rocksalt MgO with 4 Sc_Mg and 2 V_Mg per 16 f.u., lowest-energy arrangement found, stress-free, space group C2/m, pseudocubic axes with a ≤ b ≤ c, single domain at 0 K, clamped strain / r2SCAN+rVV10 with PBEsol's Born charges and ε∞ (remark: this method missed its lab check; r2SCAN+rVV10 misses the rise in permittivity seen in real (Be,Mg)O films) / average static dielectric constant: 13.0 / ε_s along a: 13.0 / static permittivity in the b direction: 13.0 / static k value in the c direction: 13.0
P42/nmc-phase HfO₂ whose cation sites are 6.25% Ag and whose O sites are 4.69% vacant, the vacancies compensating the dopant, zero external stress, random alloy modelled by one Hf₃₀Ag₂O₆₁ SQS / HSE06 (remark: the same calculation in r2SCAN+rVV10 missed its lab check; the tetragonal cell is distorted, and is tetragonal only on average) / average clamped static dielectric constant: 27.2 / lowest principal clamped static permittivity ε^S: 22.4 / median principal value of the static relative permittivity tensor, constant strain: 25.1 / greatest principal value of the static relative permittivity tensor at zero strain change: 34.0